Compound & Space group & Functional & Remark & net spin moment [μB per atom] \\
\hline
La4RuBrCl3 & P-1 & HSEsol & - & 0.00 \\
Ga2BeIr2Nb2 & No. 115 & r²SCAN & - & 0.00 \\
lithium hexafluorobismuthate & No. 148 & r²SCAN+rVV10 & - & 0.00 \\
Sr2CaWO6 & Fm-3m & r²SCAN & - & 0.00 \\
V2Ba3O5I2 & No. 139 & r²SCAN+rVV10 & - & 0.00 \\
HfCaLi6O6 & No. 146 & r²SCAN & - & 0.00 \\
CrO & P4/mbm & r²SCAN+U & - & 0.00 \\
TiNi2ZnSb2 & P-4m2 & PBE & - & 0.00 \\
Co3LiC & No. 221 & r²SCAN & - & 0.91 \\
CrLi2H4 & No. 139 & r²SCAN & - & 0.57 \\
Sn2Ni2Mg13 & No. 71 & r²SCAN & - & 0.00 \\
ZrNbCH & P-3m1 & PBE & - & 0.00 \\
ReFeO5 & No. 85 & r²SCAN & - & 0.00 \\
Mg2SiS4 & No. 82 & r²SCAN+rVV10 & - & 0.00 \\
Fe3Mg7O10 & No. 12 & r²SCAN+U & the magnetic order is undecided & 0.25 \\
FeOsO4 & P2/c & r²SCAN & - & 0.33 \\
Tl2PbSnTe4 & I-42m & r²SCAN+rVV10 & - & 0.00 \\
U7Pb2B10 & P-3m1 & PBE & - & 0.10 \\
ScMnRbSe3 & No. 63 & r²SCAN+rVV10 & - & 0.00 \\
Cu2NaCsSe4 & No. 113 & r²SCAN+rVV10 & - & 0.00 \\
MnMoSi & No. 63 & r²SCAN & - & 0.00 \\
Ag3Ni2F7 & Immm & r²SCAN+U & - & 0.00 \\
Nd(OH)3·H2O & Pnma & PBEsol & 4f moments left out & 0.00 \\
HfSrGeO5 & No. 15 & HSE06 & - & 0.00 \\
Cr2VWO8 & C2/m & PBE+U & - & 0.58 \\
Cs4BTe2I3 & No. 12 & r²SCAN & - & 0.00 \\
celestine (strontium sulphate) & No. 62 & r²SCAN & - & 0.00 \\
BaAgP7 & P-1 & r²SCAN & - & 0.00 \\
Lu2N8C3 & No. 191 & r²SCAN+D3 & - & 0.00 \\
Cs2Li2PbO4 & C2/m & r²SCAN & - & 0.00 \\
potassium antimony hexafluoride & No. 87 & PBE0 & - & 0.00 \\
CsBHBr3 & No. 14 & HSE06+D3 & - & 0.00 \\